Calculations on Nb₃Sn (Pm3̄n) (lattice parameters set to Nb₃Ge values) with r²SCAN yield an average nearest-neighbor distance ⟨d_NN⟩ of 2.648 Å and a ⟨d⟩ from the Sn site to its 12 NNs of 2.876 Å.
With PET-MAD-S 1.6 (machine-learned potential), we obtain for CdSn₃S₄ (R3̄m) (+3% strain applied along the [0001] axis) a mean atomic volume of 23.7 Å³/atom.